Calculated properties

At the PBE+U level, Cs2AgMn3F12 in R-3m shows a lattice constant a of 7.733 Å and a lattice constant c of 18.20 Å.
According to GGA-PBEsol, MnS in R-3m (+3.6% equibiaxial strain in (0001)) has a lattice constant a of 3.708 Å, a lattice constant c of 8.366 Å, a density of 4.351 g/cm³, a mean distance to the nearest neighbour of 2.555 Å, a shortest distance from S to its first shell of neighbours of 2.555 Å and a longest distance from S to its first shell of neighbours of 2.555 Å. When unstrained MnS (Fm-3m) is measured, the density is 4 g/cm³.
According to GGA-PBEsol, Cd2SSe in R3m (+0.5% equibiaxial strain in (0001)) has a lattice constant a of 4.233 Å, a lattice constant c of 20.58 Å, a density of 5.238 g/cm³, a mean distance to the nearest neighbour of 2.557 Å, a shortest distance from S to its first shell of neighbours of 2.526 Å and a longest distance from S to its first shell of neighbours of 2.559 Å.
According to GGA-PBEsol, wurtzite ZnO in P63mc (at 4 GPa) has a lattice constant a of 3.210 Å, a lattice constant c of 5.180 Å, a density of 5.847 g/cm³, a mean distance to the nearest neighbour of 1.956 Å, a shortest distance from Zn to its first shell of neighbours of 1.956 Å and a longest distance from Zn to its first shell of neighbours of 1.963 Å. Experiment gives ZnO (wurtzite, P63mc) at ambient pressure a = 3.25, c = 5.21 Å (300 K). Experiment gives ZnO (zincite, P63mc) at ambient pressure a density of 5.66 g/cm³ (293 K).
At the GGA-PBE level, TaSbO5 in Cmmm (pressure: 5 GPa) shows a lattice constant a of 7.500 Å, a lattice constant b of 9.104 Å, a lattice constant c of 7.488 Å, a density of 4.971 g/cm³, a mean distance to the nearest neighbour of 1.898 Å and a shortest distance from Ta to its first shell of neighbours of 1.863 Å.
At the GGA-PBE level, MgGePBi in R3m (ε_[1-100] = -0.8%, uniaxial) shows a lattice constant a of 3.593 Å, a density of 5.345 g/cm³, a mean distance to the nearest neighbour of 2.607 Å, a shortest distance from Mg to its first shell of neighbours of 2.534 Å and a longest distance from Mg to its first shell of neighbours of 2.534 Å.
At the LDA level, Sr2ZrRuO6 in P4/mbm (ε_[110] = +1%, uniaxial) shows a lattice constant a of 5.545 Å, a lattice constant c of 8.077 Å, a density of 6.200 g/cm³, a mean distance to the nearest neighbour of 2.101 Å, a shortest distance from Zr to its first shell of neighbours of 2.035 Å and a longest distance from Zr to its first shell of neighbours of 2.061 Å.
According to GGA-PBE, CaCr2CGe in Cmcm has a lattice constant a of 3.974 Å, a lattice constant b of 10.52 Å and a lattice constant c of 7.090 Å.
According to PBE+U, BaCo2O3 in Cmmm has a lattice constant a of 4.287 Å, a lattice constant b of 11.24 Å and a lattice constant c of 3.962 Å.
At the GGA-PBE level, Mg2TiSiO6 in R3 (at 6 GPa) shows a lattice constant a of 4.918 Å, a lattice constant c of 13.50 Å, a density of 3.884 g/cm³, a mean distance to the nearest neighbour of 1.856 Å, a shortest distance from Ti to its first shell of neighbours of 1.886 Å and a longest distance from Ti to its first shell of neighbours of 2.057 Å.
At the GGA-PBE level, In8N7As in Cm (-1% equibiaxial strain in (100)) shows a lattice constant a of 25.01 Å, a lattice constant b of 3.592 Å, a lattice constant c of 6.339 Å, a density of 6.577 g/cm³, a mean distance to the nearest neighbour of 2.206 Å and a shortest distance from As to its first shell of neighbours of 2.517 Å.
At the GGA-PBE level, MoGeSi in Cmmm (+1.2% uniaxial strain along [001]) shows a lattice constant a of 4.635 Å, a lattice constant b of 8.058 Å, a lattice constant c of 4.692 Å, a density of 7.455 g/cm³, a mean distance to the nearest neighbour of 2.639 Å and a shortest distance from Si to its first shell of neighbours of 2.588 Å.